Q: What does B3LYP-D4/C-PCM with no outer waters give for [Co(CH$_2$N$_5$)$_2$(H$_2$O)$_4$](aq) (octahedral, quartet, ligand bound by 2 ring N; ligand, in any protonation state: 5-aminotetrazolate)?
A: The shortest bond length from Co to the ligand's ring N is 2.078 Å, the longest bond length from Co to the ligand's ring N is 2.088 Å, the shortest cobalt–water bond length is 2.159 Å and the largest Co–O$_w$ bond distance is 2.219 Å.